Calculated properties

HSE06 + spin-orbit coupling predicts that p-type transport in CuTe₂Br (space group P2₁/c, #14) has a Seebeck coefficient S at T = 300 K and doping concentration 1e+18 cm⁻³ of 612 uV/K, a Seebeck coefficient S at T = 300 K and doping concentration 1e+19 cm⁻³ of 415 uV/K, a Seebeck coefficient S at T = 300 K and doping concentration 1e+20 cm⁻³ of 223 uV/K and a Seebeck coefficient S at T = 300 K and doping concentration 1e+21 cm⁻³ of 79 uV/K.

r²SCAN+U and HSE06 predicts that HgCr2O4 (space group Fd-3m) has a maximum polar LO phonon wavenumber of 663 cm^-1.

r²SCAN+rVV10 gives zinc-blende CdSe (space group F-43m) a heat capacity per unit mass at constant volume and 298 K of 0.251 J/(g K).

r²SCAN + spin-orbit coupling predicts that conduction-band electrons in antimony(V) fluoride (SbF₅) (space group C2/c, #15) has a maximum S²σ/τ at 300 K of 3.8 ×10¹⁰ W/(m K² s), a maximum S²σ/τ at 600 K of 10 ×10¹⁰ W/(m K² s) and a maximum S²σ/τ at 900 K of 18 ×10¹⁰ W/(m K² s).

r²SCAN + spin-orbit coupling predicts that Ag₃SiF₇ (space group Cm, #8) (remark: The undoped crystal's own electrons and holes change the coefficient by 10 μV/K or more up to 10¹⁸ per cm³ at 900 K, and the second set's often at heavier doping and lower temperature too. Those values hang on the gap, and on giving electrons and holes the same relaxation time. r2SCAN usually makes a gap too narrow. HSE06 gives these bands a gap of 2.96 eV; The holes are so heavy that they may hop rather than move in bands, which the calculation assumes) has an intrinsic Seebeck coefficient at 900 K of -841 uV/K.

HSE06 hybrid DFT predicts that SrLa₄Al₄TiO₁₅ (space group Cmmm, #65) has an ε∞ of 4.33, an optical refractive index of 2.08, a birefringence of 0.022, a reflectivity below the band gap of 0.123 and an optical polarizability of 34.8 Å³ per formula unit.

HSE06 hybrid DFT predicts that conduction-band electrons in Sm(OH)₂Cl (space group Pnma, #62) has a Seebeck coefficient S at T = 600 K and doping concentration 1e+18 cm⁻³ of -579 uV/K, a Seebeck coefficient S at T = 600 K and doping concentration 1e+19 cm⁻³ of -382 uV/K, a Seebeck coefficient S at T = 600 K and doping concentration 1e+20 cm⁻³ of -196 uV/K and a Seebeck coefficient S at T = 600 K and doping concentration 1e+21 cm⁻³ of -64 uV/K.

DFT (PBEsol) predicts that CrAu4 (space group I4/m) has a plasma energy of the carriers of each spin of 3.0 eV, a density of states at the Fermi level per spin of 0.14 per eV per atom, an electron–phonon coupling constant λ for each spin channel of 0.12 and an electron–phonon transport coupling constant λtr for carriers of either spin of 0.12.

r2SCAN meta-GGA predicts that Ba₄B₂ON₄ (space group Cmce, #64) has a rate of change of the top mode's frequency with pressure of 9.2 cm-1/GPa, a Grüneisen parameter γi of the highest-wavenumber mode of 0.31, a lowest mode Grüneisen constant from 50 cm-1 upwards of 0.01 and an elastic bulk modulus of 59 GPa.

r²SCAN+rVV10 predicts that SrCa3Te4 (space group Cmmm) (at 600 K) has an a-axis lattice thermal conductivity of a single 100 nm grain of 2.4 W/m-K, a grain-interior phonon thermal conductivity parallel to b at 100 nm grain size of 2.2 W/m-K and a lattice thermal conductivity along the c axis within a single 100 nm grain of 2.4 W/m-K.

HSE06 hybrid DFT predicts that Li₂C₆H₄O₈S₂·2H₂O (space group P1̄, #2) has an ε∞ of 2.58, an optical refractive index of 1.61, a birefringence of 0.231, a reflectivity below the band gap of 0.054 and an optical polarizability of 22.1 Å³ per formula unit.

r²SCAN+rVV10 predicts that CsRb₂Au₃Sb₂ (space group R3̄m, #166) has a one-dimensional rms displacement of Cs atoms at 298 K of 0.179 Å, a one-dimensional rms displacement of Rb atoms at 298 K of 0.158 Å, a one-dimensional rms displacement of Au atoms at 298 K of 0.184 Å and a one-dimensional rms displacement of Sb atoms at 298 K of 0.147 Å.

r2SCAN meta-GGA gives Sr2Sn3O8 (space group P63mc) (remark: signs depend on the cell's orientation) a second-harmonic generation coefficient d33 of -1.77 pm/V and a second-harmonic generation coefficient d31 of 0.40 pm/V.

r²SCAN+U and HSE06 predicts that La₂FeGeO₆ (space group P1̄, #2) has an ε∞ of 4.46, an ε_ionic of 21.9, an optical refractive index of 2.11, a birefringence of 0.051, a reflectivity below the band gap of 0.128 and an optical polarizability of 15.5 Å³ per formula unit.

r²SCAN+rVV10 predicts that CoNb2S6 (space group P-1) (remark: may be too low, without LO-TO splitting) has a maximum phonon wavenumber of 419 cm^-1.

HSE06 + spin-orbit coupling predicts that conduction-band electrons in Mg₆CdZnO₈ (space group P4/mmm, #123) has a Seebeck coefficient S at T = 300 K and doping concentration 1e+18 cm⁻³ of -353 uV/K, a Seebeck coefficient S at T = 300 K and doping concentration 1e+19 cm⁻³ of -169 uV/K and a Seebeck coefficient S at T = 300 K and doping concentration 1e+20 cm⁻³ of -47 uV/K.